YCd2BiO6 (R3), neutral Cd vacancy (site 2 of 2), 30-atom cell / r2SCAN / total magnetic moment per cell 2 μB / maximum spin magnetic moment on a single atom 0.551 μB
stannite CZTS, Mo<sub>Zn</sub>, 1 in 5 / CAM-B3LYP (remark: doubtful) / total magnetic moment per cell 2 μB
LiNaTe (#189), Bi<sub>Te</sub> (next to 6 Li and 3 Na), 5.56% Bi / r2SCAN+D4 / total magnetic moment per cell 1 μB / maximum spin magnetic moment on a single atom 0.331 μB
TiS3 (P21/m), Bi substituting for Ti, 1 in 8 / r2SCAN+D3(BJ) (remark: doubtful) / total magnetic moment per cell 1 μB
wurtzite zinc selenide (#186), Fe<sub>Zn</sub>, 5.56% Fe / HSE06 / total magnetic moment per cell 4 μB / maximum spin magnetic moment on a single atom 3.523 μB
beta-PbO (Pbcm), Re substituting for Pb, 1 in 16 / LDA (remark: doubtful: the moment doesn't fit the electron count, so bands are partly filled on this k-mesh) / total magnetic moment per cell 0.703 μB / maximum spin magnetic moment on a single atom 0.157 μB
tetragonal strontium molybdate, Mg<sub>Mo</sub>, 1 in 4 / SCAN+rVV10 / total magnetic moment per cell 4 μB / maximum spin magnetic moment on a single atom 0.730 μB
CuAlTe<sub>2</sub> (copper aluminum ditelluride) (#122), Cr<sub>Al</sub>, 1 in 8 / MS0 / total magnetic moment per cell 3 μB / maximum spin magnetic moment on a single atom 3.568 μB
zinc-blende indium phosphide, Fe<sub>In</sub>, 1 in 16 / PBEsol (remark: doubtful: the moment doesn't fit the electron count, so bands are partly filled on this k-mesh) / total magnetic moment per cell 3.889 μB / maximum spin magnetic moment on a single atom 2.811 μB
W2Se3Te (Pmm2), Bi substituting for W (site 1 of 4), 1 in 8 / rVV10 / total magnetic moment per cell 0.991 μB / maximum spin magnetic moment on a single atom 0.200 μB
U<sub>2</sub>N<sub>2</sub>S (#164), N<sub>i</sub>[0], 30-atom cell / HSE06 / total magnetic moment per cell 21 μB / maximum spin magnetic moment on a single atom 1.520 μB
Ba<sub>2</sub>AlNbO<sub>6</sub> (barium aluminum niobate) (#123), Vac<sub>Nb</sub>[0], 40-atom cell / PBEsol / total magnetic moment per cell 5 μB / maximum spin magnetic moment on a single atom 0.504 μB